Crystal; Case; Functional; Remark; Thermodynamic transition level ε(0/-1) relative to the 4H-SiC valence band maximum [eV]
C dangling bond back-bonded to three Si atoms near the interface of SiO2 on the polar faces of 4H-SiC (model 2); 4H-SiC(000-1) C-face/SiO2, interface no. 2, 0.9 Å on the semiconductor side; HISS; "one site in one model; the same calculation in HSE06 failed its lab check"; 2.12